Calculated properties

amorphous InGaZnO4 cooled from the melt at 270 K/ps, Ga atom (bonded to 4 O at 1.84 to 1.89 Å) (the lower in coupling of 2 such), pristine, quenched model 1 by LAK on r2SCAN geometries (remark: such values missed their lab check; a learned potential made the glass) => C_Q(⁷¹Ga) -15.7 MHz